Computed values

RPBE on rescaled PBEsol geometries run on nickel disilicide, close-packed B-type step (triangular microfacet) on the (111) surface, Fm-3m fluorite type, unreconstructed surface, step height of one layer (remark: the same calculation in r2SCAN+rVV10 missed its lab check; not converged with the slab's thickness or the k-mesh) finished: formation energy per unit step length extrapolated to the non-interacting step limit from terrace widths between 4.4 and 14.3 Å = 74.4 meV/Å